| crystal | symmetry | system | method | remark | result |
|---|---|---|---|---|---|
| hexagonal Hf6PtAl2 | P-62m | +1.6% uniaxial strain along [1-100], other dimensions held | MVS | - | 589 nm reflectivity 48.37 %; refractive index at a wavelength of 589 nm 3.526; imaginary part of the refractive index at 589 nm 2.614; refractive index at a wavelength of 193 nm 1.641; imaginary part of the refractive index at 193 nm 1.907 |
| tetragonal Ti2Pt8Zn3InGa2 | I4/mmm | - | r²SCAN | - | 589 nm reflectivity 54.05 %; imaginary part of the refractive index at 589 nm 3.078; imaginary part of the refractive index at 193 nm 2.071 |
| PtSbS | P213 | at 6 GPa | r²SCAN | - | 589 nm reflectivity 33.87 %; imaginary part of the refractive index at 193 nm 2.142 |
| trigonal Hf2Ni3Si4 | P-3m1 | - | SCAN | - | 589 nm reflectivity 49.72 %; refractive index at a wavelength of 589 nm 3.893; imaginary part of the refractive index at 589 nm 2.651; refractive index at a wavelength of 193 nm 1.660; imaginary part of the refractive index at 193 nm 2.809 |
| tetragonal TaCu | P4/mmm | - | PBEsol | - | 589 nm reflectivity 49.59 %; refractive index at a wavelength of 589 nm 2.597; imaginary part of the refractive index at 589 nm 2.769; refractive index at a wavelength of 193 nm 1.587; imaginary part of the refractive index at 193 nm 2.011 |
| cubic Ti3Pb | Pm-3m | - | r2SCAN+rVV10 | - | 589 nm reflectivity 56.20 %; refractive index at a wavelength of 589 nm 3.072; imaginary part of the refractive index at 589 nm 3.387; refractive index at a wavelength of 193 nm 1.539; imaginary part of the refractive index at 193 nm 2.609 |
| B2 TiRu | Pm-3m | -1.5% uniaxial strain along [111], other dimensions held | r²SCAN | - | 589 nm reflectivity 59.28 %; refractive index at a wavelength of 589 nm 5.726; imaginary part of the refractive index at 589 nm 3.318; refractive index at a wavelength of 193 nm 0.880; imaginary part of the refractive index at 193 nm 2.941 |
| TaCu5 | P-62m | - | OFR2 | - | 589 nm reflectivity 53.18 %; refractive index at a wavelength of 589 nm 3.463; imaginary part of the refractive index at 589 nm 3.109; refractive index at a wavelength of 193 nm 1.134; imaginary part of the refractive index at 193 nm 1.733 |
| tetragonal Cu2GeAs2 | I-42d | - | PBEsol | - | 589 nm reflectivity 54.99 %; refractive index at a wavelength of 589 nm 5.206; imaginary part of the refractive index at 589 nm 2.784; refractive index at a wavelength of 193 nm 1.303; imaginary part of the refractive index at 193 nm 2.502 |
| hexagonal ZrRuSi | P-62m | +3% uniaxial strain along [11-20] | PBEsol | doubtful: the k-mesh, or the interpolation on it, may be too coarse | 589 nm reflectivity 54.64 %; refractive index at a wavelength of 589 nm 4.158; imaginary part of the refractive index at 589 nm 3.172 |
| tetragonal Mg4GaSn5 | P4/mmm | +3% uniaxial strain along [110] | PBEsol | - | 589 nm reflectivity 74.99 %; refractive index at a wavelength of 589 nm 2.530; imaginary part of the refractive index at 589 nm 5.292; refractive index at a wavelength of 193 nm 0.205; imaginary part of the refractive index at 193 nm 1.948 |
| monoclinic ZnHgSSe | P2/m | - | PBEsol | - | 589 nm reflectivity 32.30 %; refractive index at a wavelength of 193 nm 1.121; imaginary part of the refractive index at 193 nm 1.888 |